BaReF₆ (space group R3̄, rhombohedral); vdW-DF (remark: doubtful: it includes the strain energy of another functional's geometry); formation enthalpy: -3.0 eV atom⁻¹
MgNi₈ (space group I4/mmm, tetragonal), spin-polarized, FM; r²SCAN (remark: doubtful: it includes the strain energy of another functional's geometry); formation enthalpy: 0.0 eV atom⁻¹